Calculated properties

1. Ba2 Bi1 Ga1 O6 (R-3m): DFT (r2SCAN) barium 5p occupation number per atom 5.9, barycentre of the filled part of the Ba 5p band referenced to the valence band edge Ev -10.63 eV, bismuth 6s occupation number per atom 0.9, barycentre of the filled part of the Bi 6s band referenced to the valence band edge Ev -8.67 eV, bismuth 6p occupation number per atom 1.1, barycentre of the filled part of the Bi 6p band referenced to the valence band edge Ev -3.86 eV
2. LaMgNiIn3 (Pmma): DFT (r2SCAN) lanthanum 5d occupation number per atom 2.3, mean energy of the filled lanthanum 5d states measured from the Fermi level -2.38 eV, lanthanum 4f occupation number per atom 0.2, mean energy of the filled lanthanum 4f states measured from the Fermi level -1.49 eV, nickel 3d occupation number per atom 8.9, mean energy of the filled nickel 3d states measured from the Fermi level -2.06 eV